tetragonal WMoGe2Si2 (#123) | HSE06 | density of states within about 0.4 eV of the Fermi level: 0.091 states/eV per atom